Computed values

With r2SCAN meta-GGA, we obtain for Mo substituting for Co at the coincidence interface of Si-terminated CoSi2(111) with N-terminated WC-type TaN(0001) (one solute atom per 0.86 nm², matched at 7:12 surface cells, rotated by 10.9°, TaN strained by -2.2% and -2.2%) (remark: not checked against measurements; an idealized interface, with no sites tried inside the TaN; a lower structure may exist; the clean interface may be only metastable; the conductor would break within itself first; the fracture surfaces are metastable) a free-surface segregation energy from its most stable form, off the lattice sites beside an empty Co site, in bulk CoSi2 (negative if bound) (solute on the TaN fracture surface) of -2.06 eV.